Simulation summary

r²SCAN+rVV10 run on single adsorbed titanium atom on (110)-oriented copper strained 3% in biaxial tension (remark: this method missed its lab check on metal adatoms; one such structure, met by chance) finished: E_ads relative to the isolated atom, incorporated or surface-restructured configuration = -4.396 eV
r²SCAN on HSE06 geometries run on monoclinic ZrO₂, C–C defect pair (C_O–C_O), charge +1, spin 1/2, on the O site with 3 Zr at a mean 2.09 Å and the O site with 3 Zr at a mean 2.09 Å, about C1 symmetry, nucleus: Zr with 5 O at 2.09 to 2.20 Å and 2 C at 2.24 to 2.33 Å, 2.33 Å from the atom with the most spin finished: Voronoi atomic spin population ρ = 0.186 electrons
transition-state theory with Eckart tunneling on ωB97M-V//ωB97X-D3(BJ) run on protonolysis reaction MoCl₃F₂(g) + HF(g) → MoCl₂F₃(g) + HCl(g) (remark: this method missed its lab check on rates; overstated, as the saddle lies below the reactants) finished: decadic logarithm of the fraction of reactive collisions in the infinite-pressure limit at 100 °C = -3.3, decadic logarithm of the fraction of reactive collisions in the infinite-pressure limit at 200 °C = -3.5, decadic logarithm of the fraction of reactive collisions in the infinite-pressure limit at 300 °C = -3.6, decadic logarithm of the fraction of reactive collisions in the infinite-pressure limit at 400 °C = -3.6
DD-PBE0 run on F on O's site in amorphous Ga-Zn oxide (Ga:Zn = 5:1), at an O site originally bonded to Ga at 1.85 Å, Ga at 1.86 Å, Ga at 1.96 Å (remark: a learned potential made the glass; not checked against measurements; one site in one model; one of its charges may have a lower form; may include the glass's own relaxation; includes a lasting rearrangement of the glass) finished: trap depth E_c − E_t (-1/+1) = 0.19 eV
r²SCAN+rVV10 run on (101) face of α-cristobalite (SiO₂) bearing 4.9 single silanols (≡Si–OH) per square nanometre, reaction La-O-H* + TiCl4 → La-O-TiCl3* + HCl (next cycle's ligand exchange; following O-H* + LaCp3 → O-La(C5H5)2* + CpH and then O-La(C5H5)2* + H2O → O-La(C5H5)(OH)* + CpH and then O-La(C5H5)(OH)* + H2O → O-La(OH)2* + CpH; the grafted La is bonded to two O and two OH of the surface), A_cell = 1.63 nm² (remark: this method missed its lab check on barriers; a lower path may exist; the starting surface has a lower form) finished: activation energy E_a measured from the adsorbed state = 0.74 eV, ΔE‡ relative to separated reactants = -1.18 eV, backward activation energy from the adsorbed product complex = 0.18 eV, overall energy barrier including desorption (largest rise from any state to a subsequent one) = 0.90 eV
HSE run on O vacancy with added N near the interface of amorphous Al₂O₃ on β-Ga₂O₃(-201), 1.1 Å from interface 1 on the amorphous Al₂O₃ side (remark: one site in one model; a lower structure may be missing; not checked against measurements) finished: E_bind of N (isolated-atom reference, positive = stable against loss of the atom), same charge +2 with and without the atom = 3.31 eV, binding energy (positive if bound) relative to a free N atom (Fermi level at the VBM of β-Ga2O3) = 3.98 eV, binding energy (positive if bound) relative to a free N atom (Fermi level at mid-gap of β-Ga2O3) = 3.59 eV
r²SCAN with semicore states run on In-Ga-Zn oxide (amorphous, 3:2:1 metal atomic ratio), In atom (bonded to 6 O at 2.06 to 2.40 Å), no defects, quench #3 (remark: such values missed their lab check, which had only other elements; a learned potential made the glass) finished: ¹¹⁵In nuclear quadrupole coupling constant (C_Q) = -226 MHz
rev-vdW-DF2 run on freestanding monolayer h-BN with Fe substituted at the N site (remark: the conduction band edge is a weakly bound state; such values missed their lab check) finished: trap depth E_c − E_t (0/+1) = 3.76 eV, trap depth E_c − E_t (-1/0) = 0.50 eV
ωB97X-D3(BJ) run on the transition state of the gas-phase ligand exchange SiH2(CH3)2 + AlH3 → SiH3CH3 + AlH2(CH3), singlet path finished: breaking Si–C bond length = 2.30 Å, Si-C Mayer bond order (breaking bond) = 0.51, breaking Al–H bond length = 1.66 Å, Al-H Mayer bond order (breaking bond) = 0.46, interatomic distance R(Si-H) of the incipient bond = 1.69 Å, MBO of the forming Si–H bond = 0.42
r²SCAN run on In-Ga-Zn oxide (amorphous, 1:1:2 metal atomic ratio), Ga atom (bonded to 4 O; 3.35 Å from the defect) at an O vacancy (charge 0; the missing O was bonded to 2 In and 1 Ga; nearest metals Ga at 1.5 Å, In at 1.7 Å, In at 2.2 Å, Ga at 3.3 Å and Ga at 3.5 Å) (remark: such values missed their lab check; a learned potential made the glass) finished: ⁷¹Ga quadrupole coupling C_Q (eQV_zz/h) = 24.0 MHz, electric field gradient asymmetry parameter = 0.23
binary-encounter-Bethe (BEB) theory on Hartree-Fock orbitals with an ωB97M-V threshold run on gaseous BF(NH3), name: amminefluoroboron (remark: this method missed its lab check) finished: maximum total electron ionization cross section σ_max = 5.92 Å²
PBEsol on r²SCAN+rVV10 geometries run on unsupported 6-cation-layer (111) slab cleaved from ferroelectric o-Hf₀.₅Zr₀.₅O₂ (Pca21), polar axis c, Hf and Zr in alternate planes, with 1 × (OH⁻ added on the positive face and H⁺ added on the negative face), doped with 1 Ge for Hf per 45 Å² cell, dopants in the outermost cation layer at the polarization's negative face (remark: not checked against measurements; includes a lasting rearrangement of the host) finished: E_sol (from rutile GeO₂, releasing m-HfO₂) = 0.445 eV per Ge